DFT results

With DFT-PBEsol, we obtain for the (10-10) facet of AgCl2Li (R-3m) (slab thickness = 4.3 Å) an ionization energy of 5.3 eV.
With DFT-PBEsol, we obtain for the (010) facet of GeO4Sn (Cmmm) (slab thickness = 13.1 Å) an ionization energy of 7.5 eV.